Computed values

Task: estimate the DFT (r2SCAN) result for the (110) surface of Mn2Pd6Cu in P4_2/mnm.
Answer: WF 4.7 eV

Task: estimate the DFT (r2SCAN) result for Y15FeGe16O56 in Cm (remark: the magnetic order is undecided).
Answer: magnetization M 0.1 μB/atom

Task: estimate the hybrid DFT (HSE06) result for arsenious acid (H3AsO3) in R3.
Answer: calculated direct gap E_g^dir 6.61 eV, calculated E_gap with SO coupling 6.36 eV, crystallographic density D_x 2.20 g/cm3 and energy relative to the most stable decomposition products 22 meV/atom

Q: What does r2SCAN, with faces that a learned potential relaxed and DFT didn't give for RuNbO4 in I4_1md?
A: The E_form of a 5 nm particle from MLFF-relaxed slabs not re-relaxed in DFT is -1.975 eV atom⁻¹.

Q: What does r2SCAN+rVV10 give for the (001) surface of HgAu2GeTe3S in Cm (remark: may be polar)?
A: The E_surf is 0.6 J/m².

Q: What does a learned potential, at 300 K with vibrations, on a structure that the potential relaxed and DFT didn't give for antiperovskite La3AlN in Pm-3m?
A: The V(300 K) from an ML potential including phonons is 26.36 Å³/atom.

Q: What does r2SCAN+rVV10, against HSE06's band edges give for Zr_Nb in KCu2NbSe4 in Ama2?
A: The depth of the defect's deepest level from the nearer band edge is 0.19 eV, the acceptor charge transition level referenced to the VBM is 0.19 eV, the classical capture barrier height in the configuration coordinate diagram is 8.88 eV and the photon energy at the acceptor emission maximum is 1.92 eV.

Task: estimate the DFT (r2SCAN) result for K3BiTe3 in P2_13.
Answer: formation energy from the elements -1.0 eV atom⁻¹